DFT results

1. cubic TiN(100)/cubic TbNiSb(100) interface: r²SCAN+rVV10 with HSE06 band edges (remark: this method failed a lab check: a barrier's change between two metals on one substrate; 4f levels left out) Schottky barrier to the conduction band 0.164 eV, Schottky barrier to the valence band 0.283 eV
2. β-K2SO4(001)/tetragonal SnO2(101) interface, fit 2: r²SCAN+rVV10 work of separation W_sep 0.580 J m-2, minimum distance across the interface d_min 2.19 Å, interface dipole barrier -2.57 eV
3. hexagonal C(0001)/cubic BaS(100) interface: r²SCAN+rVV10 minimum distance across the interface d_min 3.53 Å, interface dipole barrier 0.110 eV
4. cubic Xe(110)/cubic CaSe(100) interface, fit 2: r²SCAN+rVV10 work of separation W_sep 0.146 J m-2, minimum distance across the interface d_min 3.49 Å, interface dipole barrier -0.246 eV
5. cubic BP(100)/cubic BaS(100) interface: r²SCAN+rVV10 with HSE06 band edges valence band step from BaS to BP 2.09 eV, conduction band step from BaS to BP 0.971 eV
6. Ti5Ge3/CdTe(001) interface: r²SCAN with HSE06 band edges (remark: this method failed a lab check: a barrier's change between two contacts on one III–V crystal; this method failed a lab check: a barrier's change between two nitrides or other such compounds on Si or Ge) Schottky barrier to the conduction band 0.431 eV, Schottky barrier to the valence band 0.812 eV
7. AgCuAl2Te4 (space group I-4): an optimally tuned hybrid with spin-orbit coupling theoretical bandgap energy 2.27 eV
8. β-(Al0.75Ga0.25)2O3/β-Ga2O3 heterojunction, coherently strained to (010)-oriented β-AlGaO3: a dielectric-dependent hybrid+SOC conduction band step from β-(Al0.75Ga0.25)2O3 to β-Ga2O3 -1.55 eV, theoretical band gap of β-(Al0.75Ga0.25)2O3 6.93 eV, theoretical band gap of β-Ga2O3 5.23 eV
9. β-Lu2Si2O7(010)/tetragonal SnO2(110) interface: r²SCAN+rVV10 work of separation W_sep 1.20 J m-2, minimum distance across the interface d_min 2.02 Å, interface dipole barrier -1.99 eV
10. monoclinic La2Si2O7(011)/orthorhombic LaGaO3(100) interface, fit 2: r²SCAN+rVV10 work of separation W_sep 1.28 J m-2, minimum distance across the interface d_min 2.37 Å, interface dipole barrier -2.64 eV
11. rock-salt TbTe(100)/TiSi2(010) [Cmcm] interface: r²SCAN+rVV10 minimum distance across the interface d_min 2.80 Å
12. Cmcm HfSi2(001) on R-3c LaAlO3(10-14): r²SCAN+rVV10 (remark: this method failed a lab check: work of separation) work of separation W_sep 1.13 J m-2
13. cubic MgAg(100)/wurtz-stannite Cu2HgSiS4(110) interface: r²SCAN+rVV10 with HSE06 band edges (remark: this method failed a lab check: a barrier's change between two metals on one substrate) Schottky barrier to the conduction band 0.115 eV, Schottky barrier to the valence band 1.53 eV
14. F-43m CuI(100) on C2/m Ga2O3(100): r²SCAN+rVV10 work of separation W_sep 0.363 J m-2, minimum distance across the interface d_min 2.08 Å, interface dipole barrier 0.963 eV
15. Ba2HgIn3 (space group #8): the RPA on formation and cohesion (on r²SCAN's orbitals) cohesive energy in the random-phase approximation 2.45 eV per atom
16. TiN/CdTe(110) interface: r²SCAN with HSE06 band edges (remark: this method failed a lab check: a barrier's change between two contacts on one III–V crystal; this method failed a lab check: a barrier's change between two nitrides or other such compounds on Si or Ge) Schottky barrier to the conduction band 0.333 eV, Schottky barrier to the valence band 0.910 eV
17. Fm-3m Ag(100) on I4/mmm Rb2CaH4(001): r²SCAN+rVV10 with HSE06 band edges (remark: this method failed a lab check: a barrier's change between two metals on one substrate) Schottky barrier to the conduction band 1.12 eV, Schottky barrier to the valence band 3.31 eV
18. SiGe (Ge fraction 0.4375)/Ge heterojunction, coherently strained to (001)-oriented Si: HSE06+SOC conduction band step from Si0.5625Ge0.4375 to Ge 0.245 eV, valence band step from Ge to Si0.5625Ge0.4375 -0.606 eV, theoretical band gap of Si0.5625Ge0.4375 0.816 eV, theoretical band gap of Ge 0.455 eV
19. Imm2 Cu2GeTe3(101) on I41/amd GdVO4(100): r²SCAN+rVV10 (remark: this method failed a lab check: work of separation) work of separation W_sep 0.639 J m-2
20. I-42d MgGeAs2(100) on F-43m GaAs(100), fit 2: r²SCAN+rVV10 work of separation W_sep 1.99 J m-2, minimum distance across the interface d_min 2.41 Å, interface dipole barrier -0.648 eV
21. F-43m ZnTe(110) on Fm-3m YN(100): r²SCAN+rVV10 work of separation W_sep 0.491 J m-2, minimum distance across the interface d_min 1.99 Å, interface dipole barrier 1.47 eV
22. bcc Cr(110)/rhombohedral Sb2Te2Se(0001) interface, fit 2: r²SCAN+rVV10 (remark: this method failed a lab check: work of separation) work of separation W_sep 1.57 J m-2
23. P63/mmc Cr2AlC(0001) on P42/mnm MoO2(100), fit 2: r²SCAN+rVV10 work of separation W_sep 3.53 J m-2, minimum distance across the interface d_min 1.95 Å, ΔΦ (Cr2AlC relative to MoO2) -1.49 eV
24. AlAs/HgZnSe (Hg fraction 0.0625) heterojunction, coherently strained to (110)-oriented Hg0.0625Zn0.9375Se: HSE06+SOC (remark: this method failed a lab check: barrier for electrons) conduction band step from AlAs to Hg0.0625Zn0.9375Se -0.327 eV
25. orthorhombic LaScO3(100)/tetragonal CuGaSe2(110) interface: r²SCAN+rVV10 work of separation W_sep 1.12 J m-2, minimum distance across the interface d_min 1.88 Å, interface dipole barrier -1.20 eV
26. fcc Pt(100)/half-Heusler YNiSb(110) interface, fit 3: r²SCAN+rVV10 minimum distance across the interface d_min 2.47 Å, interface dipole barrier 2.26 eV
27. Cmcm ZrGe2(010) on I41/a SrMoO4(001): r²SCAN+rVV10 with HSE06 band edges (remark: this method failed a lab check: a barrier's change between two metals on one substrate) Schottky barrier to the conduction band 0.505 eV, Schottky barrier to the valence band 4.68 eV
28. bcc Ta(110)/cubic ZrRh3(110) interface: r²SCAN+rVV10 work of separation W_sep 5.32 J m-2, minimum distance across the interface d_min 2.50 Å, ΔΦ (Ta relative to ZrRh3) 0.612 eV
29. fcc Au(100)/tetragonal PrOCl(001) interface: r²SCAN+rVV10 (remark: this method failed a lab check: work of separation) work of separation W_sep 0.446 J m-2
30. InGaAs (In fraction 0.25)/InGaAs (In fraction 0.125) heterojunction, coherently strained to (001)-oriented In0.40625Ga0.59375As: HSE06+SOC conduction band step from In0.25Ga0.75As to In0.125Ga0.875As 0.0666 eV, valence band step from In0.125Ga0.875As to In0.25Ga0.75As -0.0433 eV, theoretical band gap of In0.25Ga0.75As 0.739 eV, theoretical band gap of In0.125Ga0.875As 0.763 eV
31. tetragonal SrHCl(001)/cubic SrS(100) interface: r²SCAN+rVV10 with HSE06 band edges valence band step from SrS to SrHCl -0.706 eV, conduction band step from SrS to SrHCl 0.919 eV
32. P63/mmc ScAl3C3(0001) on P63mc GaN(11-20): r²SCAN+rVV10 with HSE06 band edges valence band step from GaN to ScAl3C3 2.45 eV, conduction band step from GaN to ScAl3C3 -0.0165 eV